{"compound": "Cs3LaAc2O6", "space_group": "C2/m", "method": "r2SCAN", "energy separation between the two highest valence bands [eV]": 0.05}